[r2SCAN+rVV10//rev-vdW-DF2] the reaction Co(acac)2* → Co(CH3C(O)CHC(CH2)O)(acac)* + H* on Si-terminated CoSi2(111) precovered with 2.7 acac per nm², 1.49 nm² cell, acac: acetylacetonate (remark: the same calculation in rev-vdW-DF2 missed its lab check on clean surfaces' barriers; the barrier may be far too high, as the path may not begin at the reactant's lowest pose; the surface itself rearranges; the layer rearranges into a higher form than its reference, and a lower one may exist; the search may have missed a lower arrangement of the layer; may be bound too weakly, as this method favours another spin): E_a,app (from the gas-phase reactant) = 1.22 eV